Calculated properties

According to HSE06, an As-for-N substitution (2-fold site) in CaN₆ (Fddd, no. 70) (1 in 36) has a ΔE_sub of 3.37 eV. At the r2SCAN+rVV10 level, a Pd-for-Ag substitution in AgAl₄ (I4/mmm, no. 139) (1 in 5) (remark: doubtful: it includes the strain energy of another functional's geometry) shows a ΔE_sub of -1.67 eV. According to r2SCAN, a Bi-for-Zr substitution in Hf₃ZrO₈ (I4̄2m, no. 121) (1 in 5) has a ΔE_sub of 8.81 eV. At the PBEsol level, a Li-for-Mg substitution (site 3 of 3) in Mg₅Y₃ (Cmmm, no. 65) (1 in 20) shows a ΔE_sub of 0.42 eV. According to HSE06, Sn substituting for Ge in Rb2CdGe (Cmcm) (1 in 8) has a ΔE_sub of -0.37 eV. At the r2SCAN level, a Ni-for-Ir substitution (site 3 of 3) in Ca₂Ir₅B₄ (Fmmm, no. 69) (1 in 15) shows a ΔE_sub of 0.74 eV. According to HSE06, a La-for-Ca substitution (site 2 of 2) in Ca₃As₂P (P6̄2m, no. 189) (1 in 18) has a ΔE_sub of -0.43 eV. According to r2SCAN, Bi substituting for Nb in palmierite-type Ba3Nb2O8 (R-3m) (1 in 4) has a ΔE_sub of 8.15 eV.